{"compound": "reaction Ta(N(CH3)2)N* + H* → TaN* + HN(CH3)2* on N-terminated ε-TaN(10-11)", "method": "rev-vdW-DF2", "remark": "the saddle is only one stage's, and another may be higher; a lower path, on which other bonds change too, may exist; DFT didn't follow the whole path", "Ta–N distance in the transition state, breaking bond [angstrom]": 2.31, "r(N···H) of the newly forming bond in the transition structure [angstrom]": 1.27, "TS imaginary mode frequency with a frozen slab (absolute value) [cm-1]": 894, "transition-state net Bader charge of the adsorbate [e]": -0.13, "zero-point energy correction to the forward activation energy [eV]": -0.03}